Crystal & Space group & Theory & Stiffness matrix element C13 [GPa] & Stiffness matrix element C33 [GPa] & Stiffness matrix element C44 [GPa] & ν$_{H}$ & Empirically estimated Vickers hardness [GPa] & Longitudinal sound velocity v$_{l}$ (polycrystalline) [km/s] \\
\hline
Al2BP2As & P3m1 & PBEsol & 50.32 & 217.6 & 45.82 & 0.257 & 8.264 & 7.395 \\